Computed values

## antifluorite Ir2P (111) surface, 9.7 Å film
PET-OMAD-S (machine-learned potential) results
surface energy: 2.30 J/m²

## NiLaMg2 (001) surface in Cmcm, 8.2 Å film
MACE-MPA-0 (machine-learned potential) results
surface energy: 0.99 J/m²

## MoTi (010) surface in Cmmm, 13.9 Å film
PBEsol results
surface energy: 2.41 J/m²

## Ta2AsP (010) surface in Imm2, 6.8 Å film
PBEsol results
surface energy: 2.75 J/m²